Computed values

formula, functional, screening wave vector [Å⁻¹]
wurtzite beryllium sulphide, a fit to the RPA's screening (on r²SCAN's bands), 1.33